Calculated properties

Crystal, System, Method, Remark, Initial-state Zn 1s binding-energy shift (relative to its element's mean in the defect-free film) [eV], Initial-state Zn 1s binding-energy shift (relative to the same atom without the defect) [eV]
low-density a-InGaZnO4 model with ρ = 5.53 g·cm⁻³, "Zn atom (bonded to 5 O; to 4 O without the defect; 2.99 Å from the defect) at an O vacancy (charge +2; the missing O was bonded to 1 In, 1 Ga and 1 Zn; nearest metals Zn at 2.4 Å, In at 2.5 Å, Ga at 2.7 Å, Zn at 3.0 Å and In at 3.2 Å)", r2SCAN meta-GGA, "not checked against measurements; a learned potential made the glass; without the cell's charged background, about 0.2 eV higher per unit of positive charge; with the core hole its sign may differ", -0.28, -0.36